With PBE, we obtain for monoclinic PdIrCo2Si4 in #6 (superlattice period 2 + 2) a mean nearest-neighbour (NN) distance of iridium for a coordination number of 12 of 2.727 Å and a mean nearest-neighbour (NN) distance of palladium for a coordination number of 12 of 2.739 Å.